Calculations on HfZr2N3 (space group P-3m1, No. 164) (uniaxially strained by -0.5% along [11-20]) with DFT-PBE yield a density of states within about 0.4 eV of the Fermi energy of 0.272 states/eV per atom, a strain energy of 0.432 meV per atom and an applied uniaxial stress (σ > 0 for tension) of -2.217 GPa. Calculations on NbWO4 (space group P21/c, No. 14) (under 6 GPa) with DFT-PBE yield a density of states within about 0.4 eV of the Fermi energy of 0.908 states/eV per atom.